Ni2ZnPt3 [C2/m, #12] by PBE => mean Zn–neighbor distance (12 nearest neighbors) 2.707 angstrom, mean Ni–neighbor distance (12 nearest neighbors) 2.689 angstrom
InGaS3 [Cc] by PET-OMAD-S (machine-learned potential) => minimum optical phonon frequency ω_min at the Γ point (imaginary modes negative) 52.74 cm⁻¹